First-principles data

Task: estimate the PBE+D3(BJ) result for a sheet of ZnAl₂P₂I₂ (Fmm2, #42) (thickness of 2 layers) (remark: doubtful).
Answer: CBM depth below vacuum 3.82 eV

Task: estimate the PBEsol result for the (110) surface of rock-salt YN (Fm-3m) (10.4 Å film).
Answer: ionization energy 2.96 eV

Task: estimate the r2SCAN result for a sheet of Ga₂TeS (remark: doubtful).
Answer: CBM depth below vacuum 4.28 eV

Q: What does PET-OMAD-S+D3(BJ) (machine-learned potential) give for CdAsSe3 (R-3)?
A: The stiffness matrix element C44 is 13.91 GPa, the maximum zone-centre phonon frequency ω_max of the modelled cell is 288.2 cm-1 and the VRH Poisson's ratio is -0.184.